Computed values

We ran DFT (PBE) on Li4S3O (space group P3m1) (remark: doubtful: the cell and its end members may not have kept one structure) and found that its E_mix (ref. LiO and LiS, both P63/mmc) is 45.68 meV/atom. We ran r2SCAN meta-GGA on Li₄SO₃ (space group P3m1) (remark: doubtful: it includes the strain energy of another functional's geometry) and found that its E_mix (ref. LiO and LiS, both P63/mmc) is 104.8 meV/atom. We ran DFT (PBEsol) on Li₂SO (space group P6₃mc) (remark: doubtful: the cell and its end members may not have kept one structure) and found that its E_mix (ref. LiO and LiS, both P63/mmc) is 65.72 meV/atom.